At the r2SCAN+SOC level, SrRuGe3(100) surface (space group I4mm, no. 107) (film 11.1 angstroms in thickness) shows a vacuum work function of 3.81 eV.
At the optB88-vdW level, a neutral sulfur vacancy (V_S) (next to 6 Sr) in Sr3Bi2S4Te2 (space group R-3m, no. 166) (33-atom simulation cell, with respect to the elemental phases) (remark: doubtful: it includes the strain energy of another functional's geometry) shows a formation enthalpy of 5.73 eV.
At the r2SCAN level, NbWSi2C4(11-20) surface (space group P3m1, no. 156) (film 7.8 angstroms in thickness) shows an average nearest-neighbor distance of 1.902 Å, a film thickness measured between the outermost atomic centers of 6.737 Å and a minimum interatomic distance of 1.761 Å.
According to r2SCAN, substitutional bromine on the tellurium site (Br_Te) (site 2 of 4) in Cd5Hg3Se2Te6 (space group Pmm2, no. 25) (sublattice concentration 1/12) has a unit cell dimension a of 4.634 Å, a b-axis lattice constant of 18.41 Å, a lattice parameter c of 6.405 Å, an average nearest-neighbor distance at the 4-coordinate dopant site of 3.111 Å and a relative variation of the volume per atom of 1.172 %.